Ag15InSn7TcSe8S16 (space group P1, no. 1) | r2SCANh (remark: the magnetic order is undecided) | magnetic moment per atom 0.10 μB per atom
Ra2CdO3 (space group Immm, no. 71) | r2SCAN+rVV10 | magnetic moment per atom 0.00 μB per atom
Li2BiCu4O8 (space group I4/mmm) | DFT-r2SCAN | magnetic moment per atom 0.00 μB per atom
Ni2Ga2Al (space group P-3m1, no. 164) | DFT-r2SCAN | magnetic moment per atom 0.00 μB per atom
KCaSCl (space group Pnma) | DFT-r2SCAN | magnetic moment per atom 0.00 μB per atom
Be3TaN3 (space group P-6m2, no. 187) | DFT-r2SCAN | magnetic moment per atom 0.00 μB per atom
Ti3VO8 (space group C222) | r2SCAN+U (remark: the magnetic order is undecided) | magnetic moment per atom 0.08 μB per atom
BaSrSn2S4 (space group Pc, no. 7) | r2SCANh | magnetic moment per atom 0.00 μB per atom
AgTi3Se6 (space group P-31m) | DFT-r2SCAN (remark: the magnetic order is undecided) | magnetic moment per atom 0.00 μB per atom
KGe2SiP3 (space group Pmc2_1, no. 26) | DFT-r2SCAN | magnetic moment per atom 0.00 μB per atom
Mg5Pt6Tl (space group P4/mmm, no. 123) | DFT-PBEsol | magnetic moment per atom 0.00 μB per atom
MgZnSiO4 (space group R-3, no. 148) | DFT-r2SCAN | magnetic moment per atom 0.00 μB per atom
PbLu6Bi9Te24 (space group R3m, no. 160) | DFT-r2SCAN | magnetic moment per atom 0.00 μB per atom
MgScHfN3 (space group C2/m) | DFT-r2SCAN | magnetic moment per atom 0.00 μB per atom
TaNiPd2 (space group I4/mmm, no. 139) | DFT-r2SCAN | magnetic moment per atom 0.00 μB per atom
Fe7Ga (space group I4/mmm) | DFT-r2SCAN | magnetic moment per atom 2.22 μB per atom
Ba2Cu (space group P6_3/mmc, no. 194) | r2SCAN+rVV10 | magnetic moment per atom 0.16 μB per atom
NaCaC3 (space group I213) | DFT-r2SCAN | magnetic moment per atom 0.00 μB per atom
LaLuO3 (space group R-3) | DFT-HSE06 | magnetic moment per atom 0.00 μB per atom
NaLi2Sb (space group Fm-3m, no. 225) | r2SCAN+rVV10 | magnetic moment per atom 0.00 μB per atom
BeBr2 (space group Ibam) | HSE06+D3 | magnetic moment per atom 0.00 μB per atom
CaCN2 (space group R-3m, no. 166) | r2SCAN+rVV10 | magnetic moment per atom 0.00 μB per atom
Cs6Ag3Ta2SbTe8Se4 (space group Fddd, no. 70) | r2SCAN+rVV10 | magnetic moment per atom 0.00 μB per atom
Mg2PdO4 (space group Cm, no. 8) | DFT-r2SCAN | magnetic moment per atom 0.00 μB per atom
Hg2CdTeSe2 (space group Cmc2_1, no. 36) | r2SCAN+rVV10 | magnetic moment per atom 0.00 μB per atom
CaScGe (space group I4/mmm) | DFT-r2SCAN | magnetic moment per atom 0.00 μB per atom
BiTi2Ta(PO4)6 (space group R3, no. 146) | r2SCANh | magnetic moment per atom 0.00 μB per atom
Na3V(SO4)3 (space group R-3) | DFT-r2SCAN (remark: the magnetic order is undecided) | magnetic moment per atom 0.11 μB per atom
LiLaC (space group P4/mmm, no. 123) | r2SCAN+rVV10 | magnetic moment per atom 0.22 μB per atom
Ni6Sn2Si (space group P-62m, no. 189) | DFT-r2SCAN | magnetic moment per atom 0.00 μB per atom
B29C14N29 (space group Cm, no. 8) | r2SCAN+rVV10 | magnetic moment per atom 0.00 μB per atom
Ca3BeCdAs2S2 (space group R-3m, no. 166) | r2SCAN+rVV10 | magnetic moment per atom 0.00 μB per atom